{"compound": "H2CuSe2O6", "space_group": "P21/c", "method": "MS-B86bl", "remark": "not the ground state", "maximum local spin moment [μB]": 0.681}
{"compound": "cobalt platinum germanide (CoPtGe2)", "space_group": "P21/m", "system": "Fe_Co, 1 out of 8", "method": "HSE06", "DOS near EF (about ±0.4 eV) [states/eV per atom]": 0.154}